HSE06 ΔSCF on r2SCAN geometries predicts that a substitutional Be atom next to a substitutional N atom in carbon (C) in Fd$\bar{3}$m, no. 227 (charge -1, atom: Be with 3 C at 1.64 Å and 1 N at 1.65 Å, part of the defect) (remark: such values missed their lab check, which had only other elements; one k-point can split like atoms by about 0.3 eV) has a Be 1s XPS chemical shift vs. Be on the C site (q = -2) of 2.02 eV.

HSE06 ΔSCF on r2SCAN geometries gives a Be atom occupying an Al lattice site next to H at an interstitial site in aluminum arsenide (AlAs) (charge 0, atom: Be with 3 As at 2.23 Å, part of the defect) (remark: such values missed their lab check, which had only other elements; one k-point can split like atoms by about 0.3 eV) a Be 1s XPS chemical shift vs. Be on the Al site (q = -1) of 0.81 eV.

PBEsol ΔSCF on r2SCAN geometries gives a Be atom occupying a Ga lattice site next to a Ga antisite on the As site in gallium arsenide (GaAs) (charge +1, atom: Be with 3 As at 2.21 to 2.22 Å and 1 Ga at 2.79 Å, part of the defect) (remark: such values missed their lab check, which had only other elements; the ground state's spin is unsure; one k-point can split like atoms by about 0.3 eV; less sure, as charge may have moved towards the hole) a Be 1s XPS chemical shift vs. Be on the Ga site (q = -1) of 0.57 eV.

PBEsol ΔSCF on r2SCAN geometries gives a Be atom occupying a B lattice site next to an O atom occupying a N lattice site in c-boron nitride (charge 0, atom: Be with 3 N at 1.63 Å and 1 O at 1.70 Å, part of the defect) (remark: such values missed their lab check, which had only other elements) a Be 1s XPS chemical shift vs. Be on the B site (q = -1) of 1.55 eV.

r2SCAN ΔSCF gives a Be atom occupying a Ga lattice site next to Li at an interstitial site in monoclinic gallium oxide (charge 0, on the Ga site with 4 O at 1.84 to 1.87 Å, atom: Be with 3 O at 1.55 to 1.59 Å and 1 Li at 2.27 Å, part of the defect) (remark: such values missed their lab check, which had only other elements) a Be 1s XPS chemical shift vs. Be on the Ga site (q = -1) of 0.49 eV.